Simulation summary

Compound; Case; Method; Remark; Result
gaseous B(CH2tBu)Cl2; name: dichloro(neopentyl)borane; ωB97M-V//ωB97X-D3(BJ); -; "B 2p component of the MO hosting the attached electron after geometry relaxation of the anion 45 %; Cl 3p component of the MO hosting the attached electron after geometry relaxation of the anion 17 %; B 2s component of the MO hosting the attached electron after geometry relaxation of the anion 12 %; H 1s component of the MO hosting the attached electron after geometry relaxation of the anion 6 %; fraction of the excess-electron orbital not spanned by the occupied free-atom shells at the anion equilibrium geometry 16 %; RMS radius of the excess-electron orbital in the relaxed anion 1.9 Å"
gaseous BCl2(NH2); name: aminodichloroborane; ωB97M-V//ωB97X-D3(BJ); the ion is at best metastable; "B 2p component of the MO hosting the attached electron after geometry relaxation of the anion 34 %; B 2s component of the MO hosting the attached electron after geometry relaxation of the anion 19 %; Cl 3p component of the MO hosting the attached electron after geometry relaxation of the anion 14 %; N 2p component of the MO hosting the attached electron after geometry relaxation of the anion 11 %; fraction of the excess-electron orbital not spanned by the occupied free-atom shells at the anion equilibrium geometry 21 %; RMS radius of the excess-electron orbital in the relaxed anion 2.2 Å"
gaseous BMe(OMe); name: methoxo(methyl)boron; ωB97M-V//ωB97X-D3(BJ); -; "B 2p component of the MO hosting the attached electron after geometry relaxation of the anion 40 %; B 2s component of the MO hosting the attached electron after geometry relaxation of the anion 26 %; H 1s component of the MO hosting the attached electron after geometry relaxation of the anion 7 %; O 2p component of the MO hosting the attached electron after geometry relaxation of the anion 4 %; fraction of the excess-electron orbital not spanned by the occupied free-atom shells at the anion equilibrium geometry 16 %; RMS radius of the excess-electron orbital in the relaxed anion 2.1 Å"
gaseous BH(OtBu); name: (tert-butoxo)hydridoboron; ωB97M-V//ωB97X-D3(BJ); -; "B 2p component of the MO hosting the attached electron after geometry relaxation of the anion 51 %; B 2s component of the MO hosting the attached electron after geometry relaxation of the anion 25 %; O 2p component of the MO hosting the attached electron after geometry relaxation of the anion 5 %; H 1s component of the MO hosting the attached electron after geometry relaxation of the anion 5 %; fraction of the excess-electron orbital not spanned by the occupied free-atom shells at the anion equilibrium geometry 10 %; RMS radius of the excess-electron orbital in the relaxed anion 1.9 Å"